ScCoC<sub>2</sub> in Amm2, No. 38 by PBEsol => volume 10.2 Å3/atom